DFT results

With r2SCAN, we obtain for Pb3SnGe2P6 (space group P31m) (remark: doubtful: it includes the strain energy of another functional's geometry) a formation energy of 0.1 eV atom⁻¹.

With MS2, we obtain for ZrTa2Si6 (space group C222) (remark: doubtful: it includes the strain energy of another functional's geometry) a formation energy of -0.4 eV atom⁻¹.

With optB88-vdW, we obtain for a sheet of In3Se2S (space group Cm) (1 layer) (remark: doubtful: it includes the strain energy of another functional's geometry) a formation energy of -0.5 eV atom⁻¹.

Calculations on CdGeN2 (space group P3m1) with PET-OMAD-S (machine-learned potential) yield a formation energy of 0.2 eV atom⁻¹.

With LDA, we obtain for fluorite-type PbF2 (remark: doubtful: it includes the strain energy of another functional's geometry) a formation energy of -2.5 eV atom⁻¹. Experimentally, PbF2 (Fm-3m) has a formation enthalpy of -161.6 kcal/mol (β, 298 K).

Calculations on HfZr3NbC3N2 (space group Imm2) with r2SCAN yield a formation energy of -1.4 eV atom⁻¹.

Calculations on PtPdTe4 (space group P21/c) with r2SCAN+rVV10 (remark: doubtful: it includes the strain energy of another functional's geometry) yield a formation energy of -0.3 eV atom⁻¹.

Calculations on ordered ThSe1.5S1.5 (space group Pm) with rVV10 yield a formation energy of -1.5 eV atom⁻¹.

With PET-MAD-S 1.6 (machine-learned potential), we obtain for ordered Cs0.75K0.25F (space group Pm-3m) a formation energy of -2.9 eV atom⁻¹.

Calculations on HfZrGe2O8 (space group I-4m2) with MACE-MPA-0 (machine-learned potential) yield a formation energy of -2.7 eV atom⁻¹.

With PET-MAD-S 1.6 (machine-learned potential), we obtain for orthorhombic CsPbBr3 (space group Pnma) a formation energy of -1.6 eV atom⁻¹.

With r2SCAN, we obtain for CuInSnO4 (space group Imma) a formation energy of -1.4 eV atom⁻¹.

With MACE-MPA-0 (machine-learned potential), we obtain for Mg2HgZnO4 (space group Amm2) a formation energy of -1.8 eV atom⁻¹.

Calculations on 3R-MoS2 with vdW-DF-cx (remark: doubtful: it includes the strain energy of another functional's geometry) yield a formation energy of -1.1 eV atom⁻¹. In the lab, MoS2 (P63/mmc) shows a formation enthalpy of -65.8 kcal/mol (298 K, crystalline, fluorine bomb calorimetry).

With PBE+D3(BJ), we obtain for HfSeTe (space group P3m1) a formation energy of -1.1 eV atom⁻¹.

With SevenNet-0 (machine-learned potential), we obtain for NaLiMgC2O6 (space group R3) a formation energy of -2.0 eV atom⁻¹.

With optB88-vdW, we obtain for ordered Hf0.5Ti0.5Si2 (space group Amm2) (remark: doubtful: it includes the strain energy of another functional's geometry) a formation energy of -0.5 eV atom⁻¹.

With r2SCAN, we obtain for KLiTaNbO6 (space group C2) (remark: doubtful: it includes the strain energy of another functional's geometry) a formation energy of -2.8 eV atom⁻¹.

Calculations on Sn2SiGeS8 (space group C2) with PBE yield a formation energy of -0.4 eV atom⁻¹.

Calculations on Si2CGe (space group R3m) with r2SCAN (remark: doubtful: it includes the strain energy of another functional's geometry) yield a formation energy of 0.3 eV atom⁻¹.

Calculations on MgCdGe2P4 (space group I-4) with PBEsol+D3 yield a formation energy of -0.2 eV atom⁻¹.

Calculations on Mg3La (space group Fm-3m) with PBEsol yield a formation energy of -0.1 eV atom⁻¹. In the lab, it shows a formation enthalpy of -12.9 kcal/mol (298 K).

Calculations on In2Ga3AlP6 (space group Cm) with RPBE (remark: doubtful: it includes the strain energy of another functional's geometry) yield a formation energy of -0.4 eV atom⁻¹.

Calculations on WMo2 (space group Fmmm) with PET-OMat-S (machine-learned potential) yield a formation energy of 0.0 eV atom⁻¹.